- Ga8 Ru1 U2 [P4/mmm, tetragonal]: DFT-r2SCAN theoretical density 9.23 g/cm³, energy relative to the most stable decomposition products -5 meV per atom, cohesive energy per atom 4.06 eV/atom, Fermi-level density of states 0.35 per eV per atom
- K2PdF6 [P-3m1]: r2SCAN+rVV10 theoretical density 3.94 g/cm³, cohesive energy per atom 3.66 eV/atom